{"formula": "low-density a-InGaZnO4 model with ρ = 4.75 g·cm⁻³", "case": "O atom (bonded to 2 In and 1 Ga; 3.98 Å from the defect) at interstitial H (charge +1; as a hydroxyl; nearest metals Zn at 2.4 Å, Ga at 2.5 Å, Ga at 2.6 Å, In at 2.8 Å and In at 3.0 Å)", "xc": "HSE06 on r2SCAN geometries", "remark": "such values missed their lab check; a learned potential made the glass; includes a lasting rearrangement of the glass", "¹⁷O quadrupolar coupling constant C_Q [MHz]": -5.36}